First-principles data

## ZrSnS₄ [Imma]
MACE-MPA-0 (machine-learned potential) results
volume: 24.3 Å³/atom

## Al₂Se₂ClBr [Pmm2]
PBE0 results
theoretical band gap: 2.70 eV

## In₃Au₂AlSb₆ [C222], on the lattice of In3Ga2AlSb6
PBE+D3 results
density of states within about 0.4 eV of the Fermi level: 0.483 states/eV per atom

## W2MoO9 [Cmmm], +3.38% shear strain between [010] and [100]
PBEsol results
remark: doubtful: the gap is so narrow that the bands may be inverted
electron effective mass: 0.22 m_e

## austenite (Fe)
PBE results
remark: not the ground state; doubtful
density of states within about 0.2 eV of the Fermi level: 1.478 states/eV per atom

## Sr₄ScNbO₈ [C2/m], +1% uniaxial strain along [010], other dimensions held
PBE results
theoretical band gap: 2.40 eV

## 2H-WSe2 [P63/mmc]
r²SCAN0 results
theoretical band gap: 2.11 eV
experimental value: band gap = 1.2 eV (indirect)

## PbMg5S2Se4 [Cm]
MACE-MPA-0 (machine-learned potential) results
remark: without LO-TO splitting
highest zone-center phonon: 326 cm-1

## Sr₂IrPdO₆ [I4/m]
PBE results
remark: doubtful
spin polarisation near the Fermi level: 9.61 %

## Hg₄SSe₂Te [Pm]
PBE results
density: 7.420 g/cm³
mean distance to the nearest neighbour: 2.673 Å
lattice constant a: 7.299 Å
lattice constant b: 4.451 Å
lattice constant c: 7.715 Å
β of the conventional cell: 90.00 °

## Ru₂Ni₂CuAl₅ [P2/m], +2.4% uniaxial strain along [001], other dimensions held
PBEsol results
density of states within about 0.2 eV of the Fermi level: 0.354 states/eV per atom
energy relative to the unstrained cell: 6.095 meV/atom

## Cd₃SSeTe [P3m1]
SevenNet-0 (machine-learned potential) results
lowest optical phonon at the zone centre (negative if imaginary): 28.85 cm⁻¹